intermetallic TbMgIn (space group P-62m, No. 189) by DFT-PBE (remark: 4f moments left out) => total magnetic moment per atom 0.00 μ_B/atom
H4La2Te (space group P-3m1, No. 164) by r²SCANh => total magnetic moment per atom 0.00 μ_B/atom